First-principles data

Formula	Symmetry	Method	Result
Ba3Zn4Ga2	C2/m	r2SCAN	C44 11.7 GPa; C55 10.2 GPa; C66 9.2 GPa; C15 -3.6 GPa; C25 1.8 GPa; C35 -0.1 GPa
PtNiCo	Imm2	r2SCAN	interband ε_2 averaged over 800–2500 nm 55
SnRuCa	P4/nmm	r2SCAN	spectral reflectance R(λ) at 450 nm 45 %; spectral reflectance R(λ) at 550 nm 39 %; spectral reflectance R(λ) at 633 nm 48 %; spectral reflectance R(λ) at 650 nm 49 %
MnCrTiP3O12	R3c	r2SCAN+U	magnetic moment per atom 0.11 μB per atom